Crystal & Case & Theory & Remark & Sublimation entropy ΔS$_{sub}$ at 298 K and 1 bar [J/(mol K)] \\
\hline
sublimation of Mo$_{2}$Cl$_{10}$ & molecular crystal, space group P21/c, Z = 4 in the primitive cell & rev-vdW-DF2 & this method missed its lab check on differences between like compounds; probably too high, as the crystal has no thermal expansion or disorder; the crystal's vibrations may need more k-points; the crystal's electronic state is unsure & 199 \\
solid Os3(CO)10H2 & molecular crystal, space group P-1, 2 formula units per primitive cell & rev-vdW-DF2 & this method missed its lab check on differences between like compounds; probably too high, as the crystal has no thermal expansion or disorder & 249 \\
solid Y(thd)3(bipy) & molecular crystal, space group P-1, 2 formula units per primitive cell, hypothetical packing copied from the Dy analogue & rev-vdW-DF2 & this method missed its lab check on differences between like compounds; probably too high, as the crystal has no thermal expansion or disorder & 344 \\